Simulation summary

compound & symmetry & theory & result \\
\hline
P3O6F3 & R3m & r²SCAN+rVV10 & density 2.45 g/cm³; energy above competing phases 49 meV/atom; cohesive energy 4.86 eV/atom \\
Y2TaO5 & C2/m & r²SCAN & density 6.70 g/cm³; energy above competing phases 74 meV/atom; cohesive energy 7.33 eV/atom \\
NaLiGaGe & P-3m1 & r²SCAN & density 3.73 g/cm³; energy above competing phases 22 meV/atom; cohesive energy 2.62 eV/atom; states at Fermi level 0.06 per eV per atom \\
triclinic N2PtS2Sr3 & P-1 & r²SCAN & density 4.78 g/cm³; energy above competing phases 112 meV/atom; cohesive energy 4.75 eV/atom; states at Fermi level 0.19 per eV per atom \\